When a (001) slab of CaNi₂Al (Pmma) (without spin polarization) is calculated with r²SCAN, the electron work function is 3.35 eV.
We ran r²SCAN on a (012) slab of Zr₁₅ReO₃₂ (P1) (remark: may be polar) and found that its surface formation energy is 1.33 J m-2.
We ran r²SCAN on Nb₆PtAu (Pm3̄) and found that its modulus of elasticity in shear is 81 GPa and its elastic modulus is 215 GPa.
We ran r²SCAN on Ca2CdS3 (Fdd2) and found that its compression modulus is 47 GPa.
When Sr2CdBi2 (Cmc21) is calculated with HSE06 with spin-orbit coupling, the HSE06 energy gap without minus with spin-orbit interaction is 0.47 eV.
When a (010) slab of Ti₃C₂N (Immm) is calculated with RPBE, the E_ads of CO (RPBE) is -0.74 eV.
When Bi₂InS₄Cl (C2/m) is calculated with r2SCAN+rVV10, the formation enthalpy is -0.72 eV per atom.
We ran r²SCAN on Cu2MgSnTe4 (I-4) and found that its modulus of elasticity in shear is 20 GPa and its elastic modulus is 53 GPa.